Computed values

| formula | space group | case | theory | remark | result |
|---|---|---|---|---|---|
| IrLiTe2 | R-3m | - | r2SCAN+D3(BJ) | doubtful | ε_s 34.7 |
| BaYZn4 | Immm | - | DFT-r2SCAN | - | lowest zone-centre optic mode frequency (negative when imaginary) 38.23 cm-1 |
| Rb2MnI5Br | I4mm | - | DFT-PBEsol | - | cell volume per atom 36.5 Å^3/atom |
| W3TaN4 | Pm | - | DFT-PBEsol | - | mean density of states in a window of roughly ±0.2 eV centred on E_F 0.566 states/eV per atom; isotropic shear modulus μ (Hill approximation) 66.34 GPa; Young's modulus (Voigt–Reuss–Hill average) 185.2 GPa; polycrystalline Poisson's ratio ν (Hill average) 0.396; speed of sound (longitudinal, polycrystalline) 5.289 km/s; polycrystalline transverse sound velocity 2.193 km/s |
| MAX-phase InNZr2 | - | (0001)-plane biaxial strain: +1.5%, cell clamped out of plane | DFT-r2SCAN | - | mean density of states in a window of roughly ±0.2 eV centred on E_F 0.426 states/eV per atom; elastic strain energy 7.780 meV atom⁻¹; average in-plane normal stress (+ tensile, − compressive) 4.561 GPa |
| GaMgPd4Zn2 | P4/mmm | - | DFT-PBEsol | - | elastic modulus C33 177.2 GPa; elastic modulus C44 81.98 GPa; polycrystalline Poisson's ratio ν (Hill average) 0.322; speed of sound (longitudinal, polycrystalline) 4.889 km/s; polycrystalline transverse sound velocity 2.504 km/s; Debye characteristic temperature from elastic data 344.6 K |
| C2H2O4 | P21/c | at 4 GPa | GW (G₀W₀@HSE06) | - | calculated minimum vertical band gap 7.217 eV |
| MgZn3Te4 | R3m | - | DFT-HSE06 | - | crystal density 5.031 g/cc; average nearest-neighbor distance 2.675 Å; lattice parameter along the a axis 4.394 Å; c-axis lattice parameter 43.29 Å; mean bond length between the Te site and its 4 nearest neighbours 2.696 Å |
| GaIn2O6Y | P-6m2 | - | PET-OMat-S (machine-learned potential) | without LO-TO splitting | highest phonon wavenumber at q = 0 (without LO–TO splitting) 653 cm-1 |
| Bi2KRbS4 | C2 | - | AM05 | - | electron effective mass 0.48 m₀ |
| RhZn | Pm-3m | - | DFT (LDA) | without LO-TO splitting | highest phonon wavenumber at q = 0 (without LO–TO splitting) 241 cm-1 |
| B3N2P | I-4m2 | 10 GPa | rSCAN | - | cell volume per atom 7.4 Å^3/atom |
| S4SnW | Cm | - | rVV10 | - | lowest zone-centre optic mode frequency (negative when imaginary) 44.83 cm-1 |
| CeO4Sn | P4/mmm | biaxially strained by -4.5% in the (001) plane | DFT-PBEsol | - | cell volume per atom 11.4 Å^3/atom |
| Sc2Ta3Zn | P4/mmm | - | DFT-r2SCAN | - | lowest zone-centre optic mode frequency (negative when imaginary) 53.71 cm-1 |
| AuLa2 | Fm-3m | - | SevenNet-0 (machine-learned potential) | without LO-TO splitting | highest phonon wavenumber at q = 0 (without LO–TO splitting) 87 cm-1 |
| As4BeSn2Zn | I-4 | in the unit cell of BeCdSn2As4 | rSCAN | - | calculated band gap 0.51 eV |
| Cd3MgS2Se2 | R3m | biaxially strained by -2% in the (0001) plane | DFT-PBEsol | - | cell volume per atom 20.0 Å^3/atom |
| GeHfTa | P4/nmm | - | DFT (LDA) | - | mean density of states in a window of roughly ±0.4 eV centred on E_F 0.394 states/eV per atom |
| In3Ga2As4Sb | R3m | at 4.5 GPa | DFT-PBEsol | - | cell volume per atom 25.4 Å^3/atom |
| WPdSi2 | P4/mmm | - | DFT-PBEsol | - | cell volume per atom 13.8 Å^3/atom |
| AlTa2Zn | Amm2 | biaxially strained by +2% in the (001) plane | HSEsol | - | cell volume per atom 16.4 Å^3/atom |
| PPbSr | P4/nmm | - | DFT-r2SCAN | - | elastic modulus C33 90.57 GPa; elastic modulus C44 18.56 GPa; polycrystalline Poisson's ratio ν (Hill average) 0.266; speed of sound (longitudinal, polycrystalline) 3.486 km/s; polycrystalline transverse sound velocity 1.968 km/s; Debye characteristic temperature from elastic data 209.3 K |
| HgMg2Se4Zn | P3m1 | - | DFT-r2SCAN | doubtful | c-axis lattice thermal conductivity at room temperature 1.067 W/mK |